Computed values

[PBEsol + spin-orbit coupling] TaV4W in F-43m, cubic: ħω_max = 52 meV
[r²SCAN] TiGa2 in I41/amd: ħω_max = 37 meV
[r²SCAN] CsCl-type LaIn in Pm-3m, cubic: ħω_max = 19 meV
[r²SCAN] BaSrCuGeSi2 in Fmmm: ħω_max = 48 meV
[r²SCAN] SrMgIn3 in I-4m2, tetragonal: ħω_max = 27 meV
[r²SCAN] ZrMoN in P4/nmm, tetragonal: ħω_max = 70 meV
[r²SCAN] Pd5SnP in P4/mmm: ħω_max = 39 meV
[r²SCAN] RhCu8 in I4/mmm, tetragonal: ħω_max = 33 meV
[PBEsol + spin-orbit coupling] TaGa2Al in I-4m2, tetragonal: ħω_max = 41 meV
[r²SCAN] NiCuSb2 in P-3m1, trigonal: ħω_max = 29 meV
[PBEsol + spin-orbit coupling] NbO-type WN: ħω_max = 100 meV
[r²SCAN] LaRhSi in P213, cubic: ħω_max = 48 meV